Simulation summary

clean copper (111) surface, reaction Al(iBu)3 → C12H26Al* + H* (by C-H scission; Al(iBu)3 = triisobutylaluminium) at a full inhibitor layer of aniline (bound by aniline → C6H6N* + ½ H2; 5.4 per nm²), surface cell area 1.48 nm², p = 10 Pa by transition-state theory on optB88-vdW//r²SCAN+rVV10 (remark: not checked against measurements; a surface atom is drawn up, over an unknown barrier; an unconfirmed saddle; assumes that the H is carried off; other bonds change too; with estimated vibrations) -> log10 of the net rate per site in s⁻¹, ignoring competing reactions (150 °C) -13.1, log10 of the net rate per site in s⁻¹, ignoring competing reactions (250 °C) -11.0, log10 of the net rate per site in s⁻¹, ignoring competing reactions (350 °C) -9.6
clean platinum (111) surface, reaction [C2H3O2]* + Ru(tmm)(CO)3 → [C2H3O2]Ru(tmm)(CO)2* + CO (Ru(tmm)(CO)3 = tricarbonyl(trimethylenemethane)ruthenium) at a full inhibitor layer of acetic acid (bound by AcOH → C2H3O2* + ½ H2; 7.2 per nm²), surface cell area 1.67 nm², p = 10 Pa by transition-state theory on r²SCAN+rVV10 (remark: not checked against measurements; an unconfirmed saddle; with estimated vibrations) -> log10 of the net rate per site in s⁻¹, ignoring competing reactions (150 °C) -22.7, log10 of the net rate per site in s⁻¹, ignoring competing reactions (250 °C) -18.8, log10 of the net rate per site in s⁻¹, ignoring competing reactions (350 °C) -16.0